Simulation summary

When rock-salt HfN in Fm-3m is calculated with PW91+SOC, the density of states within about 0.2 eV of the Fermi level is 0.310 states/eV per atom and the mean Fermi velocity is 10.47 10⁵ m/s.